Computed values

Na4SSe (space group Amm2), on the lattice of Ag4SSe by GGA-PBE → electron effective mass 0.22 m_e
cubic SrHfO3 (space group Pm-3m) by WC → electron effective mass 0.46 m_e
NiSnBr6 (space group R3) by rev-vdW-DF2 → electron effective mass 2.30 m_e
ScTeI, 2D sheet by GGA-PBEsol → electron effective mass 0.70 m_e